DFT results

WMoCuAl5 intermetallic (P4/mmm, tetragonal) | r2SCAN+rVV10 | density of states within about 0.4 eV of the Fermi level: 0.123 states/eV per atom
Ta2O5 (tantalum oxide) (Pmmn, orthorhombic), N substituting for O (NO) (site 3 of 3), 5% N substitution | HSE06@PBE | theoretical gap between filled and empty levels: 2.430 eV | net spin moment of the cell: 1 μB | largest spin moment on one atom: 0.246 μB
TlGaTe2 (thallium gallium telluride) (I4/mcm, tetragonal) | BLYP (remark: doubtful: it includes the strain energy of another functional's geometry) | formation energy: -0.36 eV/atom
InGaAlAs3 (indium gallium aluminum arsenide) (P3m1, trigonal), Si substituting for Al (SiAl), 25% Si substitution | HSE06 (remark: doubtful) | net spin moment of the cell: 0.000 μB | largest spin moment on one atom: 0.000 μB
GaBAsSb (R3m), neutral As-on-Sb antisite, 28-atom cell | HSE06@PBE | theoretical widest gap near the Fermi level: 1.299 eV | theoretical gap between filled and empty levels: 1.299 eV
LaMnAs, (100) film, about 8 Å thick (on the ordered crystal's own axes), with Y for the outermost La | GGA-PBE | density of states within about 0.2 eV of the Fermi level: 0.876 states/eV per atom | spin polarisation near the Fermi level: -30.41 % | largest spin moment on one atom: 2.123 μB
Ti(001) surface (Fm-3m, cubic), 12.3 Å thick film | LDA | density of states within about 0.2 eV of the Fermi level: 1.939 states/eV per atom
wurtzite CdSe(10-10) surface, 18.6 Å thick film | GGA-PBEsol | electron affinity: 4.76 eV; vs measured: CdSe (wurtzite, P63mc): electron affinity = 4.95 eV (300 K)